Rh2Al3 [P-3m1] was studied in TM, where its average volume per atom equals 15.2 Å³ per atom. fcc Ti was studied in PBEsol, where its K0 equals 114 GPa. In the lab, Ti (hexagonal, P63/mmc) shows a bulk modulus of 105 GPa.